1. amorphous InGaZnO4 of low density (4.75 g/cm³), Ga atom (bonded to 4 O; 3.15 Å from the defect) at interstitial H (charge -1; as H on metal; nearest metals Ga at 1.6 Å, In at 2.9 Å, Zn at 2.9 Å, In at 3.1 Å and Zn at 3.1 Å): r²SCAN (remark: not checked against measurements; a learned potential made the glass; the structure isn't a minimum in HSE06; usually not the lowest form at this charge; includes a lasting rearrangement of the glass; without the cell's charged background, about 0.2 eV higher per unit of positive charge; with the core hole its sign may differ) ΔEB(Ga 1s, initial state) with respect to the pristine-film Ga average -0.30 eV, initial-state chemical shift of the Ga 1s XPS binding energy from the same atom's defect-free value -0.07 eV